Q: What does r²SCAN give for tetragonal CuAl₂AsSe₂ (I4̄m2)?
A: The bulk modulus B0 is 73 GPa.

Q: What does r²SCAN give for nickeline (NiAs) (P6₃/mmc)?
A: The spin polarization of the current (negative for minority spin) is 0.00 %, the smallest principal plasma frequency is 6.54 eV, the plasma frequency maximized over polarization directions is 6.99 eV, the ρλ product is 8.5 10⁻¹⁶ Ω m², the resistivity times electron mean free path along the axis where the product is smallest is 7.8 10⁻¹⁶ Ω m² and the worst-axis ρλ product is 8.9 10⁻¹⁶ Ω m².

Q: What does derived from AMSET without the carriers' screening of phonons (r2SCAN's bands fitted to HSE06's, with spin-orbit coupling), and from the phonons' Boltzmann equation (r2SCAN) give for rhombohedral BaSnGeSbAs (R3m)?
A: The peak n-type ZT at room temperature with the calculated lattice thermal conductivity is 0.20.

Q: What does r2SCAN+rVV10 give for triclinic Mn₄Sb₂S₇ (P1̄)?
A: The ρ is 4.46 g/cm³, the formation energy with respect to competing phases is 47 meV atom⁻¹ and the cohesive energy per atom is 3.91 eV/atom.

Q: What does HSE give for cooperite (PtS) (carriers: holes)?
A: The minimum effective mass of holes over all directions at the HSE06 level is 0.40 mₑ, the HSE06 hole effective mass along the heaviest direction is 3.19 mₑ, the assured HSE06 hole DOS effective mass is 0.74 mₑ, the valence band complexity factor Nv*K* from HSE06 is 1.5, the assured hole Fermi surface complexity factor (HSE06) is 1.5 and the smallest HSE06 direct gap between the top two valence bands near the band edge is 0.31 eV.

Task: estimate the HSE06, of the electrons alone, at long wavelengths result for ZnTi3O7 (Cc).
Answer: n_max − n_min 0.091 and real part of the refractive index 2.336

Task: estimate the r²SCAN result for BaCu9Au4 (I4/mcm).
Answer: ρ 11.27 g/cm³, formation energy with respect to competing phases 42 meV atom⁻¹, cohesive energy per atom 3.78 eV/atom and N(EF) 0.30 per eV per atom

Task: estimate the r²SCAN result for VMnCo4Ge2 (I41/amd).
Answer: shear modulus 101 GPa and modulus of elasticity 261 GPa

Task: estimate the GGA-PBEsol result for a (111)-oriented surface of tetragonal MgCoIn₂ (P4₂/mnm) (NM calculation).
Answer: specific surface energy 1.12 J m⁻²

Q: What does r²SCAN give for cubic Th₃As₄ (I4̄3d)?
A: The bulk modulus B0 is 101 GPa.

Task: estimate the r²SCAN result for CaO (temperature: 300, grain: 20).
Answer: LTC in the direction of easiest heat flow at room temperature from the phonon Boltzmann equation at the r2SCAN level 28.21 W/m-K, Tr(κL)/3 of the isotopically pure material at room temperature (BTE, r2SCAN functional) 29.43 W/m-K, four-phonon (4ph) share of scattering among the phonons responsible for heat transport at room temperature from the Peierls–Boltzmann equation in r2SCAN 10.4 %, phonon MFP at 50% of cumulative κL at room temperature from the Boltzmann transport equation with r2SCAN 33.6 nm, r2SCAN phonon thermal conductivity in the a direction at room temperature from Boltzmann transport theory 28.21 W/m-K and b-axis κl at room temperature obtained by solving the BTE with the r²SCAN functional 28.21 W/m-K
As measured, CaO (Fm-3m) has a thermal conductivity of 14 W/(m K) (ceramic, pore-free).

Q: What does r²SCAN give for cubic RbHgCdF₆ (F4̄3m)?
A: The ρ is 5.18 g/cm³, the formation energy with respect to competing phases is 71 meV atom⁻¹, the cohesive energy per atom is 2.88 eV/atom and the N(EF) is 0.29 per eV per atom.